Q: What does RPBE//rev-vdW-DF2 give for the step in which adsorbed CH3C(CH2)CC(CH2)CH3 and adsorbed O react to give adsorbed CH3C(CH)CC(CH2)CH3 and adsorbed OH on Ru(10-11) (remark: not checked against measurements)?
A: The reaction energy for separately adsorbed reactants and products is 0.15 eV.

Q: What does rev-vdW-DF2 give for the reaction MoO(PhEt)* → MoO* + PhEt* on Mo(110) (PhEt: ethylbenzene) (remark: this method puts whole depositions too far uphill)?
A: The reaction energy for separately adsorbed reactants and products is 0.33 eV.